{"compound": "wurtzite CoO(0001) with 5.7 bridging OH per nm² (a model of cobalt's native oxide), carrying the product of Ru(tmm)(CO)3 → C7H5O3Ru* + H* (by C-H scission, and then H2O leaves to the gas, taking the surface's OH with it)", "system": "H2 adsorbed, 1.40 nm² cell, gas at 10 Pa", "method": "transition-state theory on HSE06-D3(BJ)//r²SCAN+rVV10", "remark": "not checked against measurements; the precursor's own reaction is doubtful", "log10 of the equilibrium fractional coverage by the intact molecule, ignoring reactions (250 °C)": -7.2}